First-principles data

With r2SCAN+rVV10, we obtain for C₁₄H₁₃AuCl₂N₄O₂ (space group P1̄) a 5d orbital population per Au atom (occupied states) of 8.9, a centroid of the occupied Au 5d PDOS (E_VBM = 0) of -4.34 eV, a 2p orbital population per C atom (occupied states) of 2.7, a centroid of the occupied C 2p PDOS (E_VBM = 0) of -5.05 eV, a 2p orbital population per O atom (occupied states) of 4.7 and a centroid of the occupied O 2p PDOS (E_VBM = 0) of -2.62 eV.
Calculations on NiTiO₃ (space group P1) with r2SCAN+U yield a 3d orbital population per Ni atom (occupied states) of 8.2, a centroid of the occupied Ni 3d PDOS (E_VBM = 0) of -3.17 eV, a 3d orbital population per Ti atom (occupied states) of 1.9, a centroid of the occupied Ti 3d PDOS (E_VBM = 0) of -4.14 eV, a 2p orbital population per O atom (occupied states) of 5.0 and a centroid of the occupied O 2p PDOS (E_VBM = 0) of -3.57 eV.
Calculations on Zr₂Pd₄Pt (space group C2/m) with r²SCAN yield a 4d orbital population per Zr atom (occupied states) of 2.9, a centre of gravity of the occupied Zr 4d states with respect to the Fermi energy of -2.78 eV, a 4d orbital population per Pd atom (occupied states) of 9.2, a centre of gravity of the occupied Pd 4d states with respect to the Fermi energy of -3.06 eV, a 5d orbital population per Pt atom (occupied states) of 9.0 and a centre of gravity of the occupied Pt 5d states with respect to the Fermi energy of -3.61 eV.
With r²SCAN, we obtain for Sc₆Au₅Zn (space group Cmmm) a 3d orbital population per Sc atom (occupied states) of 1.9, a centre of gravity of the occupied Sc 3d states with respect to the Fermi energy of -2.29 eV, a 5d orbital population per Au atom (occupied states) of 9.6, a centre of gravity of the occupied Au 5d states with respect to the Fermi energy of -5.26 eV, a 3d orbital population per Zn atom (occupied states) of 9.9 and a centre of gravity of the occupied Zn 3d states with respect to the Fermi energy of -7.38 eV.